Simulation summary

the gas-phase ligand exchange Ir(acac)(CO)2 + Zn(C2H5)2 → Ir(C2H5)(CO)2 + Zn(C2H5)(acac) (acac: acetylacetonate) was studied in ωB97M-V on a saddle from the learned potential OrbMol-v2 (remark: not checked against measurements; DFT didn't confirm this saddle), where its relative electronic energy ΔE of the singlet TS (separated reactants as zero) equals -22.5 kJ mol⁻¹.
Ti(CH3)Cl3 + Si2Cl6 → Ti(SiCl3)Cl3 + SiCl3CH3 (silylation, gas phase) was studied in PBE0-D3(BJ) on a saddle from the learned potential OrbMol-v2 (remark: not checked against measurements; DFT didn't confirm this saddle), where its relative electronic energy ΔE of the singlet TS (separated reactants as zero) equals 181.0 kJ mol⁻¹.